Calculated properties

interstitial H near the interface of pseudomorphic Si0.75Ge0.25 on Si(001), 1.3 Å into the Si0.75Ge0.25 from interface 1, bonded to 2 Si at charge +1, bonded to 1 Si at charge -1 by HISS (remark: one site in one model; a metastable level in HSE06; the same calculation in HSE06 missed its lab check) → defect transition level (0/-1) above EV of Si0.75Ge0.25 0.59 eV
clean Ge(111)-(2×2) adatom reconstruction, reaction Si2H6(g) → SiH3* + SiH3* (dissociative adsorption; SiH3 goes to the Ge adatom and SiH3 to the Ge rest atom) at an adatom and the nearest rest atom (bare Ge and bare Ge), surface supercell of 1.66 nm² by r2SCAN+rVV10 → d(Si–Ge) in the product (shorter of the two new bonds) 2.38 angstrom, final-state Si–Ge bond length (longer of the two bonds formed) 2.40 angstrom
3 Ti atoms clustered on an α-cristobalite SiO2(101) surface having 4.9 single surface hydroxyls (one OH per Si) per nm², no chemical reaction with the support by DFT (PBEsol) (remark: the same calculation in r2SCAN+rVV10 missed its lab check; may include a change of the surface itself; rests on an intact structure that is metastable against reacting with the surface; the flat form isn't level) → energy of the heaped or upright form less the flat-lying form 0.80 eV
gaseous CdCl, name: cadmium monochloride by r2SCAN-D4//ωB97X-D3(BJ) (remark: not checked against measurements) → ionization energy without geometry relaxation 8.84 eV, adiabatic ionization potential 8.77 eV, electron affinity at the fixed neutral geometry 2.01 eV, adiabatic EA 2.25 eV, E(neutral) − E(anion) at the anion's equilibrium geometry 2.57 eV
clean (110) facet of W, tetrakis(dimethylamido)hafnium adsorbed on a full inhibitor layer of methanesulfonic acid (bound by MeSO3H → CH3SO3* + ½ H2; 6.1 per nm²), less one molecule per cell,, cell footprint 1.48 nm², gas pressure set to 10 Pa by transition-state theory on rev-vdW-DF2//r2SCAN+rVV10 (remark: not checked against measurements; its electronic state is in doubt; with estimated vibrations) → base-10 logarithm of the equilibrium fractional coverage of the intact adsorbate at 250 °C, without reactions -9.8
amorphous ternary oxide containing gallium and zinc in a mole ratio of 1 to 5, Zn atom (bonded to 4 O at 1.92 to 2.05 Å), pristine, quenched model 2 by r2SCAN meta-GGA (remark: such values missed their lab check; a learned potential made the glass) → C_Q(⁶⁷Zn) 22.2 MHz, asymmetry ηQ of the quadrupole coupling tensor 0.36
ZrN (Fm-3m, No. 225), unsupported nanowire of diameter 0.78 nm with its axis along [100], made, Zr9N9 per period, 18 atoms in total by PBEsol on rescaled r2SCAN geometries (remark: not checked against measurements) → per-atom excess energy E_exc vs. bulk (0 K) 0.779 eV/atom, (E − E_bulk)/A at 0 K (A the nominal surface area) 2.04 J/m2
dissociation of Nb(cyclo[CCHCHCHCH])(CO)4* into Nb(CO)4* and cyclo[CCHCHCHCH]* on the Si-terminated NbSi2(10-12) surface by rev-vdW-DF2 (remark: this method puts whole depositions too far uphill; the surface itself rearranges) → ΔE_rxn (species adsorbed separately) -0.82 eV